DFT results

We ran DFT-r2SCAN on HfTiAs (space group P-62m) (on the lattice of HfTiP) and found that its D(E) averaged from about 0.2 eV below to about 0.2 eV above EF is 0.832 states/eV per atom. We ran DFT-HSE06 on TaPd7 (space group I4/mmm) and found that its D(E) averaged from about 0.2 eV below to about 0.2 eV above EF is 0.217 states/eV per atom. When Sc2Ru3Co (space group R-3m) (+2% uniaxial strain along [0001]) is calculated with DFT-PBEsol, the D(E) averaged from about 0.2 eV below to about 0.2 eV above EF is 0.931 states/eV per atom, the degree of spin polarisation around EF is -22.13 %, the max. atomic spin moment ms is 0.453 μB, the magnetocrystalline anisotropy energy E_MCA (positive favors an easy axis) is 0.024 meV per atom, the K_MCA (> 0 for an easy axis) is 0.248 MJ/m³ and the M_orb for the most magnetic atomic species is 0.054 μB. We ran DFT (LDA) on TaNbNi (space group Fmmm) and found that its D(E) averaged from about 0.2 eV below to about 0.2 eV above EF is 1.106 states/eV per atom. We ran vdW-DF-cx on WMoSi3C5 (space group R3m) and found that its D(E) averaged from about 0.2 eV below to about 0.2 eV above EF is 0.319 states/eV per atom. We ran r²SCAN+D3(BJ) on Al3NbW2Ag2 (space group Pmm2) (at 3 GPa) and found that its D(E) averaged from about 0.2 eV below to about 0.2 eV above EF is 0.435 states/eV per atom. When Ni2Cu2Al3 (space group I4mm) (-2.4% biaxial strain in the (001) plane) is calculated with DFT-PBEsol, the D(E) averaged from about 0.2 eV below to about 0.2 eV above EF is 0.320 states/eV per atom, the E(ε) − E(0) is 4.607 meV per atom and the half-trace of the in-plane stress tensor (compression negative) is -2.725 GPa. We ran DFT-HSE06 on VMoNi8 (space group P4/m) and found that its D(E) averaged from about 0.2 eV below to about 0.2 eV above EF is 0.577 states/eV per atom, its Voigt–Reuss–Hill shear modulus is 88.74 GPa, its Hill Young's modulus EH is 236.7 GPa, its elastic stiffness c11 is 331.2 GPa, its elastic stiffness c12 is 167.2 GPa and its elastic stiffness c13 is 207.1 GPa. We ran DFT-HSE06 on Rb3K2HgSb2 (space group R-3m) and found that its D(E) averaged from about 0.2 eV below to about 0.2 eV above EF is 0.427 states/eV per atom. We ran DFT (LDA) on CeCu2Si2 (space group I4/mmm) and found that its D(E) averaged from about 0.2 eV below to about 0.2 eV above EF is 1.223 states/eV per atom. When HfMoN2 (space group P-6m2) is calculated with DFT (LDA), the D(E) averaged from about 0.2 eV below to about 0.2 eV above EF is 0.372 states/eV per atom. When Al3Te4 (space group C2/m) is calculated with DFT-PBEsol, the D(E) averaged from about 0.2 eV below to about 0.2 eV above EF is 0.229 states/eV per atom. We ran DFT (LDA) on PdAu2In (space group P3m1) (-2.25% uniaxial strain along [11-20]) and found that its D(E) averaged from about 0.2 eV below to about 0.2 eV above EF is 0.375 states/eV per atom and its Fermi-surface average of vF is 7.213 10⁵ m/s. When PtRu8 (space group I4/mmm) (on the lattice of PtNi8) is calculated with DFT-r2SCAN, the D(E) averaged from about 0.2 eV below to about 0.2 eV above EF is 0.759 states/eV per atom. We ran DFT-HSE06 on Fe7InN2 (space group Fm-3m) (+1.5% biaxial strain in the (001) plane) and found that its D(E) averaged from about 0.2 eV below to about 0.2 eV above EF is 0.265 states/eV per atom, its degree of spin polarisation around EF is -31.45 % and its max. atomic spin moment ms is 3.131 μB. We ran optB88-vdW on MoS2 (space group R-3m) (on the lattice of NbS2) and found that its D(E) averaged from about 0.2 eV below to about 0.2 eV above EF is 0.463 states/eV per atom and its Fermi-surface average of vF is 2.909 10⁵ m/s. When Co7Ge (space group Fm-3m) is calculated with WC, the D(E) averaged from about 0.2 eV below to about 0.2 eV above EF is 1.345 states/eV per atom, the degree of spin polarisation around EF is -69.53 % and the max. atomic spin moment ms is 1.672 μB. When Zr3NO (space group R-3) (+3.38% shear strain between [1-100] and [0001]) is calculated with DFT (LDA), the D(E) averaged from about 0.2 eV below to about 0.2 eV above EF is 0.492 states/eV per atom. When MoPdPt (space group Cmmm) is calculated with DFT-HSE06, the D(E) averaged from about 0.2 eV below to about 0.2 eV above EF is 0.608 states/eV per atom, the Voigt–Reuss–Hill shear modulus is 115.4 GPa, the Hill Young's modulus EH is 300.1 GPa, the Poisson's ratio (Voigt–Reuss–Hill average) is 0.300, the aggregate compressional wave velocity VP is 5.228 km s⁻¹ and the transverse elastic wave velocity in the polycrystal is 2.795 km s⁻¹. When Ca3ScAu4 (space group P4/mmm) (-4.5% biaxial strain in the (001) plane) is calculated with DFT-PBEsol, the D(E) averaged from about 0.2 eV below to about 0.2 eV above EF is 0.648 states/eV per atom and the half-trace of the in-plane stress tensor (compression negative) is -4.430 GPa. We ran DFT-PBEsol on Ca2SnN2 (space group C2/m) and found that its D(E) averaged from about 0.2 eV below to about 0.2 eV above EF is 0.149 states/eV per atom, its Voigt–Reuss–Hill shear modulus is 52.62 GPa, its Hill Young's modulus EH is 129.5 GPa, its Poisson's ratio (Voigt–Reuss–Hill average) is 0.230, its aggregate compressional wave velocity VP is 5.714 km s⁻¹ and its transverse elastic wave velocity in the polycrystal is 3.383 km s⁻¹. We ran vdW-DF-cx on Mn2Fe3Tl4 (space group P-3m1) (at 12 GPa) and found that its D(E) averaged from about 0.2 eV below to about 0.2 eV above EF is 0.709 states/eV per atom, its degree of spin polarisation around EF is -48.38 % and its max. atomic spin moment ms is 3.139 μB. When HfW3C2N2 (space group R-3m) (on the lattice of HfTi3C2N2) is calculated with DFT-HSE06, the D(E) averaged from about 0.2 eV below to about 0.2 eV above EF is 0.425 states/eV per atom. We ran vdW-DF3-opt1 on RuAu7 (space group Fm-3m) and found that its D(E) averaged from about 0.2 eV below to about 0.2 eV above EF is 0.885 states/eV per atom. When Cr3Ge (space group Pm-3n) (+1% uniaxial strain along [111]) is calculated with SCAN, the D(E) averaged from about 0.2 eV below to about 0.2 eV above EF is 0.706 states/eV per atom, the E(ε) − E(0) is 1.161 meV per atom and the uniaxial stress σ (positive in tension) is 3.364 GPa. We ran DFT-PBEsol on CGeSi3 (space group C2/m) (at 8 GPa) and found that its D(E) averaged from about 0.2 eV below to about 0.2 eV above EF is 0.138 states/eV per atom. When Sc4CGa2 (space group I4/mmm) (on the lattice of Y4CGa2) is calculated with DFT-HSE06 (remark: doubtful: the average over energy may be far from the value at the Fermi level itself, and can even change the other way), the D(E) averaged from about 0.2 eV below to about 0.2 eV above EF is 0.170 states/eV per atom. We ran TPSS on TaNbIr6 (space group P-6m2) and found that its D(E) averaged from about 0.2 eV below to about 0.2 eV above EF is 0.346 states/eV per atom. We ran DFT-HSE06 on Zr2B3 (space group Cmcm) and found that its D(E) averaged from about 0.2 eV below to about 0.2 eV above EF is 0.266 states/eV per atom, its Voigt–Reuss–Hill shear modulus is 203.8 GPa, its Hill Young's modulus EH is 466.4 GPa, its Poisson's ratio (Voigt–Reuss–Hill average) is 0.144, its aggregate compressional wave velocity VP is 8.865 km s⁻¹ and its transverse elastic wave velocity in the polycrystal is 5.716 km s⁻¹. When Ba2Ni2Sn (space group C2/c) is calculated with r²SCAN+rVV10, the D(E) averaged from about 0.2 eV below to about 0.2 eV above EF is 0.774 states/eV per atom. We ran OFR2 on NbO (space group Pm-3m) (+4.5% shear strain between [001] and [110]) and found that its D(E) averaged from about 0.2 eV below to about 0.2 eV above EF is 0.382 states/eV per atom, its E(ε) − E(0) is 8.866 meV per atom and its τ_shear is 5.160 GPa. We ran DFT-PBEsol on PtP (space group R-3m) (-4.5% biaxial strain in the (0001) plane) and found that its D(E) averaged from about 0.2 eV below to about 0.2 eV above EF is 0.473 states/eV per atom, its Fermi-surface average of vF is 6.544 10⁵ m/s, its E(ε) − E(0) is 31.94 meV per atom and its half-trace of the in-plane stress tensor (compression negative) is -5.344 GPa.